Formula, Space group, Case, Theory, Density of states within about 0.2 eV of the Fermi level [states/eV per atom], "Mean in-plane stress, positive in tension [GPa]"
SnAuCu, I4/mmm, (001)-plane biaxial strain: +3%, r2SCAN+SOC, 0.321, 2.620